the reaction CHCC* → CCC* + H* on Si-terminated Mo5Si3(110)
functional: RPBE//rev-vdW-DF2
activation barrier relative to the adsorbed reactant: 1.10 eV

amorphous In-Ga-O with In:Ga = 1:2, O atom (bonded to 1 In and 2 Ga; 3.92 Å from the defect) at an O vacancy (charge +2; the missing O was bonded to 3 Ga; nearest metals Ga at 1.9 Å, Ga at 2.1 Å, Ga at 2.4 Å, Ga at 3.1 Å and In at 3.3 Å)
functional: HSE06 on r2SCAN geometries
remark: such values missed their lab check; a learned potential made the glass
NQCC C_Q for ¹⁷O: 6.19 MHz